formula	system	theory	remark	result
a-InGaZnO (In:Ga:Zn = 1:4:1)	O atom (of a hydroxyl; neighbours Ga at 2.08 Å (which has 6 O), In at 2.11 Å (5 O), In at 2.46 Å (5 O); H at 0.969 Å; 0.97 Å from the defect) at interstitial H (charge -1; as a hydroxyl; nearest metals In at 2.4 Å, Ga at 2.5 Å, Ga at 2.7 Å, In at 2.8 Å and In at 2.8 Å)	r2SCAN meta-GGA	such values missed their lab check; a learned potential made the glass; metals trap two of the electrons, and in HSE06 such forms are almost never as stable as charge +1; includes a lasting rearrangement of the glass	nuclear quadrupole coupling constant C_Q of ¹⁷O -6.78 MHz; electric field gradient asymmetry parameter 0.63
amorphous gallium-zinc oxide (2:1 Ga:Zn)	O atom (bonded to 2 Ga and 1 Zn; 3.12 Å from the defect) at an O vacancy (charge +2; the missing O was bonded to 2 Ga and 2 Zn; nearest metals Ga at 2.1 Å, Zn at 2.2 Å, Ga at 2.4 Å, Ga at 3.5 Å and Zn at 3.5 Å)	HSE06 on r²SCAN geometries	such values missed their lab check; a learned potential made the glass; includes a lasting rearrangement of the glass	nuclear quadrupole coupling constant C_Q of ¹⁷O 5.57 MHz
amorphous In-Ga oxide (In:Ga = 3:1)	O atom (of a hydroxyl; neighbours In at 2.21 Å (which has 5 O), In at 2.22 Å (4 O); H at 0.987 Å; 0.99 Å from the defect) at interstitial H (charge -1; as a hydroxyl; nearest metals In at 2.5 Å, In at 2.6 Å, In at 2.8 Å, In at 3.0 Å and In at 3.3 Å)	r2SCAN meta-GGA	such values missed their lab check; a learned potential made the glass; it may ionize in a larger cell; metals trap two of the electrons, and in HSE06 such forms are almost never as stable as charge +1	nuclear quadrupole coupling constant C_Q of ¹⁷O -4.51 MHz; electric field gradient asymmetry parameter 0.72
amorphous Ga-Zn oxide (Ga:Zn = 1:2)	O atom (bonded to 1 Ga and 3 Zn; 2.86 Å from the defect) at an O vacancy (charge 0; the missing O was bonded to 4 Zn; nearest metals Zn at 1.5 Å, Zn at 1.6 Å, Zn at 1.9 Å, Zn at 2.2 Å and Zn at 3.1 Å)	LAK on r²SCAN geometries	such values missed their lab check; a learned potential made the glass	nuclear quadrupole coupling constant C_Q of ¹⁷O 5.08 MHz